{"compound": "MnRuO3(SO4)", "space_group": "C222_1", "method": "r²SCAN+U+rVV10", "energy of formation [eV/atom]": -1.35}